Calculated properties

We ran LC-ωPBE on a Si dangling bond (backed by two O and one Ge) near the interface of SiO2 on Ge(001) (1.1 Å into the amorphous SiO2 from interface 2, total charge 0, reaction: Si• + H2O → Si-OH + H) (remark: one path at one site in one model; the bonds that change differ from those named; the released atom ends up bonded, not free; an end point may not be fully relaxed; the path dips below its end; not checked against measurements) and found that its ΔEFS vs. DB⁰ + H2O(g) is -0.58 eV.
We ran r2SCAN on a Ga dangling bond back-bonded to three N atoms near the interface of Si3N4 on the polar faces of Al0.25Ga0.75N (0.6 Å into the Al0.25Ga0.75N from interface 1, the metal face, (0001), of Al0.25Ga0.75N against Si3N4, total charge 0, reaction: Ga• + H2O → Ga-OH + H) (remark: one path at one site in one model; the bonds that change differ from those named; the products have a lower arrangement; not checked against measurements) and found that its ΔEFS vs. DB⁰ + H2O(g) is -0.23 eV.
When a Si dangling bond (backed by two Si and one O) near the interface of SiO2 on Si(001) (model 3) (0.7 Å into the Si from interface 2, total charge 0, reaction: Si• + H2O → Si-OH + H) is calculated with LC-ωPBE (remark: one path at one site in one model; the released atom ends up bonded, not free; an end point may not be fully relaxed; the path dips below its end; not checked against measurements), the ΔEFS vs. DB⁰ + H2O(g) is 0.28 eV.
When a threefold-coordinated Si atom with one dangling bond and three Si neighbours, near the interface between HfO2 and Si(001) (0.7 Å into the Si from interface 2, the lower (001) face of Si against HfO2, total charge 0, reaction: Si• + H2O → Si-OH + H) is calculated with LC-ωPBE (remark: one path at one site in one model; the released atom ends up bonded, not free; an end point may not be fully relaxed; the path dips below its end; not checked against measurements), the ΔEFS vs. DB⁰ + H2O(g) is -0.95 eV.
When Si_2O≡Si dangling bond near the Si(001)/Al2O3 interface (0.6 Å into the Si from interface 1, the upper (001) face of Si against Al2O3, total charge 0, reaction: Si• + H2O → Si-OH + H) is calculated with RPBE (remark: one path at one site in one model; the released atom ends up bonded, not free; an end point may not be fully relaxed; not checked against measurements), the ΔEFS vs. DB⁰ + H2O(g) is 0.18 eV.
We ran r2SCAN+rVV10 on a threefold-coordinated Ge atom with one dangling bond and three Ge neighbours, near the interface between GeO2 and Ge(001) (1.5 Å into the Ge from interface 2, total charge 0, reaction: Ge• + H2O → Ge-OH + H) (remark: one path at one site in one model; the released atom ends up bonded, not free; an end point may not be fully relaxed; the path dips below its end; not checked against measurements) and found that its ΔEFS vs. DB⁰ + H2O(g) is 0.73 eV.
When a Ga dangling-bond centre with two As and one O neighbours near the interface of Al2O3 and cation-terminated In0.5Ga0.5As(001) (0.5 Å into the In0.5Ga0.5As from interface 2, the lower cation-terminated (001) face of In0.5Ga0.5As against Al2O3, total charge 0, reaction: Ga• + H2O → Ga-OH + H) is calculated with r2SCAN (remark: one path at one site in one model; the released atom ends up bonded, not free; the products have a lower arrangement; not checked against measurements), the ΔEFS vs. DB⁰ + H2O(g) is 0.13 eV.
We ran RPBE on a threefold-coordinated Si atom with one dangling bond and three Si neighbours, near the interface between HfSiO4 and Si(001) (0.6 Å into the Si from interface 1, the upper (001) face of Si against HfSiO4, total charge 0, reaction: Si• + H2O → Si-OH + H) (remark: one path at one site in one model; the released atom ends up bonded, not free; an end point may not be fully relaxed; the path dips below its end; the products have a lower arrangement; not checked against measurements) and found that its ΔEFS vs. DB⁰ + H2O(g) is 0.60 eV.
We ran HISS on a Si•(Si₂O) dangling bond near the SiO2/Si0.75Ge0.25(001) interface with the Si0.75Ge0.25 held to the Si in-plane lattice (0.7 Å into the Si0.75Ge0.25 from interface 2, total charge 0, reaction: Si• + H2O → Si-OH + H) (remark: one path at one site in one model; the released atom ends up bonded, not free; an end point may not be fully relaxed; not checked against measurements) and found that its ΔEFS vs. DB⁰ + H2O(g) is -0.01 eV.
We ran r2SCAN on a near-interface Si dangling bond backed by three C, Al2O3 on 4H-SiC(0001) (0.8 Å into the 4H-SiC from interface 1, the Si face, (0001), of 4H-SiC against Al2O3, total charge 0, reaction: Si• + H2O → Si-OH + H) (remark: one path at one site in one model; an end point may not be fully relaxed; the path dips below its end; not checked against measurements) and found that its ΔEFS vs. DB⁰ + H2O(g) is -0.66 eV.
When an In dangling bond (backed by two P and one O) near the interface of Al2O3 on In-terminated InP(001) (0.4 Å into the InP from interface 2, the lower cation-terminated (001) face of InP against Al2O3, total charge 0, reaction: In• + H2O → In-OH + H) is calculated with RPBE (remark: one path at one site in one model; the released atom ends up bonded, not free; the products have a lower arrangement; not checked against measurements), the ΔEFS vs. DB⁰ + H2O(g) is 1.23 eV.